First-principles data

fluorosilicate glass (SiOF) with 7% F (modelled as Si36F8O68), reaction Si-F + HF → Si-F + HF of one molecule with one Si-F bond, at one 1.58 Å bond picked as typical, with the attacked Si bonded to F at 1.58, O at 1.60, O at 1.61 and O at 1.61 Å, and the leaving F to 1 Si; transition-state theory on r2SCAN+rVV10 (remark: not checked against measurements; the glass is a bond-switching model; may be several orders of magnitude too high; no tunnelling or back reaction); log10 of the rate constant in s⁻¹ (once the molecule is beside the bond, 25 °C): -13.0; log10 of the rate per bond in s⁻¹ (in equilibrium with the gas at 1 bar, 25 °C): -13.2
α-MoO3 (010), clean surface, ligand transfer O* + MoF6 → O-MoF5* + F*, which hands F to a top Mo atom (originally bonded to 6 O), lateral cell area of 1.29 nm²; transition-state theory on r2SCAN+rVV10 (remark: not checked against measurements; a higher saddle may lie on the way; a lower path may exist; the slab may be too thin); log10 of the rate of crossing the barrier in s⁻¹ (from the gas at 1 Torr, per free site, 150 °C): -7.2; log10 of the rate of crossing the barrier in s⁻¹ (from the gas at 1 Torr, per free site, 250 °C): -5.7; log10 of the rate of crossing the barrier in s⁻¹ (from the gas at 1 Torr, per free site, 350 °C): -4.6; log10 of the rate constant of crossing the barrier in s⁻¹ (from the adsorbed state, 150 °C): -0.4; log10 of the rate constant of crossing the barrier in s⁻¹ (from the adsorbed state, 250 °C): 1.8; log10 of the rate constant of crossing the barrier in s⁻¹ (from the adsorbed state, 350 °C): 3.4
H2 on Si-terminated tetragonal MoSi2(112); rev-vdW-DF2; H-H bond length within the adsorbate: 0.75 Å
Si(111) with a single hydrogen atom chemisorbed on each first-layer silicon atom, etch step (*Si)3SiH + I(g) → (*Si)3Si• + HI(g) (I• taking H), periodic slab with a lateral area of 1.15 nm²; r2SCAN+rVV10 (remark: not checked against measurements; without the halogen atom's spin-orbit coupling); adsorption energy before reaction (negative if bound): -0.49 eV; reaction energy (from the separated reactants to the separated products): 0.08 eV
amorphous In-Ga mixed oxide with a molar In-to-Ga ratio of 1:5, Ga atom (neighbours O at 1.89, 1.91, 1.93, 1.93 and 2.01 Å; nearest metal Ga at 2.87 Å; 3.29 Å from the defect) at an O vacancy holding one H (charge 0; as H on metal; the missing O was bonded to 3 Ga; nearest metals Ga at 1.8 Å, Ga at 1.9 Å, Ga at 2.2 Å, Ga at 3.3 Å and In at 3.9 Å); LAK on r2SCAN geometries (remark: a learned potential made the glass; the structure isn't a minimum in HSE06; this form is never the stable one in HSE06); net s spin on the atom (in its PAW sphere): 0.007 electrons; net p spin on the atom (in its PAW sphere): 0.006 electrons; net d spin on the atom (in its PAW sphere): 0.001 electrons
low-density a-InGaZnO4 model with ρ = 5.53 g·cm⁻³, Zn atom (neighbours O at 1.82, 1.93 and 2.02 Å; nearest metal Zn at 2.54 Å; 3.91 Å from the defect) at an O vacancy holding one H (charge 0; as H on metal; the missing O was bonded to 3 In and 1 Ga; nearest metals Ga at 1.9 Å, In at 2.6 Å, In at 2.6 Å, In at 3.2 Å and Ga at 3.2 Å); LAK on r2SCAN geometries (remark: not checked against measurements; a learned potential made the glass; the isotropic part lacks core polarization; this form is never the stable one in HSE06); isotropic ⁶⁷Zn hyperfine coupling: 116 MHz; principal ⁶⁷Zn hyperfine value (smallest in size): 102 MHz; principal ⁶⁷Zn hyperfine value (middle in size): 105 MHz; principal ⁶⁷Zn hyperfine value (largest in size): 142 MHz
reaction HF + Zn(OH)(OIn(OH)2(H2O))(H2O)2 → In(OH)3(H2O) + ZnF(OH)(H2O)2 in water, undissociated species, c = 1 mol/L, pure H2O as implicit solvent only; PBE0-D3(BJ)/SMD//B3LYP-D4 (remark: checked against only a few measurements; the continuum hydrates HF too weakly); Gibbs energy of reaction at 25 °C: 12.3 kJ/mol
cubic Al (aluminum) [Fm-3m], (111) cleavage through a layer of interstitial He, 3.63 He atoms/nm² (1 per 4 primitive surface cells), charge-neutral supercell, cleaved between atomic layers 2.30 Å apart; RPBE on rescaled r2SCAN geometries (remark: not checked against measurements; the guests by themselves already part the crystal); change in the relaxed work of separation per He atom (its segregation energy from the crystal to the new surface, negative if it embrittles): -3.38 eV; relative change in the relaxed work of separation (from the pure crystal's): -125.0 %; relaxed work of separation (both faces together): -0.379 J/m²
the product complex of the gas-phase ligand exchange NbCl5 + Al(C2H5)3 → Nb(C2H5)Cl4 + Al(C2H5)2Cl, singlet; r2SCAN-D4//ωB97X-D3(BJ) (remark: not checked against measurements); enthalpy at 298 K relative to the separated reactants: -127.5 kJ/mol
gas-phase dissociative electron attachment e⁻ + SiMeBr → SiBr + CH3⁻; ωB97M-V//ωB97X-D3(BJ) (remark: not checked against measurements); thermochemical threshold energy at 0 K: 3.11 eV
OH-terminated amorphous HfO2 (6.7 OH nm⁻²), tricarbonyl(trimethylenemethane)ruthenium adsorbed on a full inhibitor layer of bis(dimethylamino)dimethylsilane (bound by SiMe2(NMe2)2 + H* → SiC4H12N* + C2H7N; 1.7 per nm²), less one molecule per cell,, lateral cell area: 1.19 nm²; transition-state theory on optB88-vdW//r2SCAN+rVV10 (remark: not checked against measurements; one patch of a glass that a learned potential made; with estimated vibrations); Arrhenius activation energy of molecular desorption (250 °C): 1.03 eV; log10 of the rate constant of molecular desorption in s⁻¹ (150 °C): 4.8; log10 of the rate constant of molecular desorption in s⁻¹ (250 °C): 7.2; log10 of the rate constant of molecular desorption in s⁻¹ (350 °C): 8.8
the reaction CoCp2(g) + 5 H2(g) → Co(s) + 2 CH3CHCH2(g) + 2 C2H4(g); rev-vdW-DF2 (remark: this method missed its lab check, putting depositions too far uphill); electronic reaction energy: -2.02 eV; reaction free energy with each gas at 1 bar (200 °C): -0.68 eV; reaction free energy with each gas at 1 bar (300 °C): -0.57 eV; reaction free energy with each gas at 1 bar (400 °C): -0.44 eV
reaction Rh(CH3CH(CH2)CH3)F* → Rh(CH3CH(CH2)CH3)* + F* on Al/Rh-terminated RhAl(110); rev-vdW-DF2 (remark: this method puts whole depositions too far uphill); reaction energy (each species adsorbed separately): -0.33 eV
2D MoS2 (one monolayer thick) after swapping 1.4 S atoms per square nanometre for Cl, lateral cell area of 1.40 nm²; r2SCAN+rVV10; number of broken back bonds in the cell: 0.0
α-alumina [R-3c], O–O complex (O_i–O_i), charge -1, spin 1/2, about C1 symmetry, nucleus: O with 3 Al at 1.80 to 1.86 Å, 2.19 Å from the atom with the most spin; HSE06 (remark: this charge is never the stable one); net p spin on the atom (in its PAW sphere): 0.045 electrons
gas-phase dissociation FeCp(CO)2 → FeCp(CO) + CO; B2GP-PLYP-D3(BJ)//ωB97X-D3(BJ) (remark: not checked against measurements; spin-contaminated); bond dissociation energy at 0 K: 2.27 eV